Computed values

r²SCAN-L run on Ga₂FeZr₆ (space group P-62m), neutral nitrogen interstitial (Nᵢ), 27-atom cell, μi = μi(pure element) (remark: doubtful: it includes the strain energy of another functional's geometry) finished: defect formation enthalpy ΔHf = -2.71 eV
hybrid DFT (HSE06) run on AlGa₃PSb₃ (space group Pmm2), neutral antimony-on-aluminum antisite defect (SbAl), 32-atom cell, μi = μi(pure element) (remark: doubtful: it includes the strain energy of another functional's geometry) finished: defect formation enthalpy ΔHf = 1.93 eV
PET-OMAD-S (machine-learned potential) run on Zn₁₁PdCa (space group P-1), neutral zinc monovacancy (VZn) (site 6 of 7), 26-atom cell, μi = μi(pure element) finished: defect formation enthalpy ΔHf = 0.95 eV
DFT (r2SCAN) run on Mn₂BaAs₂O (space group P4/mmm), neutral manganese monovacancy (VMn), 24-atom cell, μi = μi(pure element) (remark: doubtful: it includes the strain energy of another functional's geometry) finished: defect formation enthalpy ΔHf = 1.15 eV
DFT (PBEsol) run on InZn₃Cu₄La₂ (space group P-4m2), neutral copper monovacancy (VCu) (site 3 of 3), 30-atom cell, μi = μi(pure element) finished: defect formation enthalpy ΔHf = 0.33 eV
OFR2 run on Zr₄C₂NO (space group R-3m), neutral hydrogen interstitial (Hᵢ), 32-atom cell, μi = μi(pure element) (remark: doubtful: it includes the strain energy of another functional's geometry) finished: defect formation enthalpy ΔHf = 0.47 eV
DFT (r2SCAN) run on InCuAg₄ (space group Cm), neutral indium monovacancy (VIn) (13-fold site), 36-atom cell, μi = μi(pure element) finished: defect formation enthalpy ΔHf = 0.90 eV
DFT (r2SCAN) run on AlIrV₆ (space group Pm-3), neutral vanadium monovacancy (v_V), 32-atom cell, μi = μi(pure element) finished: defect formation enthalpy ΔHf = 3.13 eV
hybrid DFT (HSE06) run on Al₅Ga₃PAs₇ (space group Pm), neutral arsenic monovacancy (VAs) (site 7 of 7), 32-atom cell, μi = μi(pure element) (remark: doubtful: it includes the strain energy of another functional's geometry) finished: defect formation enthalpy ΔHf = 4.31 eV
PET-OMat-S (machine-learned potential) run on In₂Mg (space group I4/mmm), neutral indium monovacancy (VIn), 27-atom supercell, Mg-rich conditions finished: defect formation enthalpy ΔHf = 0.36 eV
DFT (PBEsol) run on Bi₂SrO₆ (space group P6₃/mcm), neutral bismuth monovacancy (VBi), 36-atom cell, μi = μi(pure element) finished: defect formation enthalpy ΔHf = 10.94 eV
DFT (PBEsol) run on InZnTi₄O₂ (space group P-6m2), neutral titanium-on-indium antisite defect (TiIn), 32-atom cell, μi = μi(pure element) finished: defect formation enthalpy ΔHf = -0.34 eV
BLYP run on Ga₂In₂P₃As (space group R3m), neutral hydrogen interstitial (Hᵢ), 48-atom cell, μi = μi(pure element) (remark: doubtful: it includes the strain energy of another functional's geometry) finished: defect formation enthalpy ΔHf = 1.64 eV
r²SCAN+rVV10 run on Al₄Co₂Ru₃Nb (space group P4mm), neutral aluminum monovacancy (VAl) (site 3 of 4), 40-atom cell, μi = μi(pure element) finished: defect formation enthalpy ΔHf = 3.81 eV
DFT (PBEsol) run on NiCoTi₂Si₂ (space group Pmc2₁), neutral cobalt-on-nickel antisite defect (CoNi), 24-atom cell, μi = μi(pure element) finished: defect formation enthalpy ΔHf = 0.06 eV
DFT (PBEsol) run on AlGa₄P₃As₂ (space group Cm), neutral aluminum-on-arsenic antisite defect (AlAs) (next to 2 Al and 2 Ga), 30-atom cell, μi = μi(pure element) finished: defect formation enthalpy ΔHf = 3.22 eV
DFT (PBEsol) run on Pd₂Sc₂Ge₃ (space group P2₁/m), neutral germanium-on-palladium antisite defect (GePd), 28-atom cell, μi = μi(pure element) finished: defect formation enthalpy ΔHf = 1.79 eV
MACE-MPA-0 (machine-learned potential) run on Zr4GaSnN2 (space group P-6m2), neutral Zr interstitial, 32-atom cell, from the pure elements finished: defect formation enthalpy ΔHf = 1.06 eV
optB88-vdW run on Mo₃WSe₆Te₂ (space group Imm2), neutral tungsten-on-tellurium antisite defect (WTe), 24-atom cell, μi = μi(pure element) (remark: doubtful: it includes the strain energy of another functional's geometry) finished: defect formation enthalpy ΔHf = 4.38 eV
r²SCAN+rVV10 run on PbN₂S₂ (space group P2₁2₁2₁), neutral nitrogen monovacancy (VN) (1-fold site), 40-atom cell, μi = μi(pure element) finished: defect formation enthalpy ΔHf = 0.19 eV
rev-vdW-DF2 run on Pd₅ScS (space group P4/mmm), neutral palladium monovacancy (VPd) (11-fold site), 28-atom cell, μi = μi(pure element) (remark: doubtful: it includes the strain energy of another functional's geometry) finished: defect formation enthalpy ΔHf = 0.98 eV
PET-OMAD-S (machine-learned potential) run on TaMoS3Se (space group P3m1), neutral Se-on-S antisite (site 4 of 6), 36-atom cell, from the pure elements (remark: doubtful: it includes the strain energy of another functional's geometry) finished: defect formation enthalpy ΔHf = 0.27 eV
MS0 run on RhZrMg₂ (space group P4mm), neutral magnesium monovacancy (VMg) (13-fold site), 32-atom cell, μi = μi(pure element) (remark: doubtful: it includes the strain energy of another functional's geometry) finished: defect formation enthalpy ΔHf = 1.84 eV
rVV10 run on MoWNb₂Se₈ (space group P3m1), neutral selenium monovacancy (VSe) (site 7 of 8), 36-atom cell, μi = μi(pure element) finished: defect formation enthalpy ΔHf = 2.33 eV
SevenNet-l3i5 (machine-learned potential) run on TiCo4Cu (space group F-43m), neutral Ti-on-Cu antisite, 24-atom cell, from the pure elements finished: defect formation enthalpy ΔHf = -1.50 eV
optB86b-vdW run on SnGe7Si4 (space group Pm), neutral H interstitial, 24-atom cell, from the pure elements (remark: doubtful: it includes the strain energy of another functional's geometry) finished: defect formation enthalpy ΔHf = 1.43 eV
SevenNet-0 (machine-learned potential) run on Al₂LuLaO₆ (space group Imm2), neutral lutetium monovacancy (VLu), 40-atom cell, μi = μi(pure element) finished: defect formation enthalpy ΔHf = 11.35 eV
DFT (r2SCAN) run on Th3P4-type Th₃Sb₄, neutral antimony monovacancy (VSb), 28-atom supercell, Sb-rich conditions (remark: doubtful) finished: defect formation enthalpy ΔHf = 2.89 eV
AM05 run on AuTi₁₀Sb₅ (space group C2), neutral antimony monovacancy (VSb) (next to 10 Ti), 32-atom cell, μi = μi(pure element) (remark: doubtful: it includes the strain energy of another functional's geometry) finished: defect formation enthalpy ΔHf = 4.47 eV
PET-OMAD-S (machine-learned potential) run on OsGa2 (space group Fddd), neutral Ga-on-Os antisite, 36-atom cell, Ga-rich finished: defect formation enthalpy ΔHf = 1.58 eV
PET-OMat-S (machine-learned potential) run on W2MoVSe8 (space group Pmm2), neutral W vacancy (site 1 of 2), 24-atom cell, from the pure elements (remark: doubtful: it includes the strain energy of another functional's geometry) finished: defect formation enthalpy ΔHf = 4.33 eV
DFT-LDA run on Mg3ZnSn2O8 (space group Imm2), neutral Mg interstitial, 28-atom cell, from the pure elements (remark: doubtful: it includes the strain energy of another functional's geometry) finished: defect formation enthalpy ΔHf = 1.64 eV